First-principles data

* ScCuAl intermetallic (P-62m): r2SCAN resistivity–mean free path product along the worst axis 40.7 ×10⁻¹⁶ Ω m²
* Ca5Co2N6 (calcium cobalt nitride) (C2/c): r2SCAN shifted to the HSE06 gap calculated blueshift of the absorption onset from the bandgap 0.12 eV, direct-transition absorption onset at α = 10 × 10⁴ cm⁻¹ 1.87 eV, 589 nm absorption coefficient due to k-conserving transitions 15 per μm, ideal PCE at 0.5 μm absorber thickness (direct transitions only) 25.6 %
* NiAuBi3 intermetallic (C2/m): r2SCAN electron occupation of the 6p subshell per bismuth atom 3.2, band center ε_6p − E_F of occupied Bi states -3.24 eV
* Sc4MgRhGa2 intermetallic (R-3m): r2SCAN shear modulus of elasticity 40.9 GPa, elastic modulus 106 GPa, negative ratio of transverse to axial strain 0.29, mass density 4.89 g/cm³, B 84.9 GPa, A_U 0.80